- La2CuRhO6 in R-3, at 300 K: r2SCAN cubic forces at classical thermal displacements percent of harmonic 17, four phonon percent of heat carrying phonons scattering 23, tunnelling percent of conductivity 25
- tetragonal MgCdSn₂P₄ in I4̄: HSE06 + SOC undoped Seebeck coefficient with scattering by density of states (900 K) -941 μV/K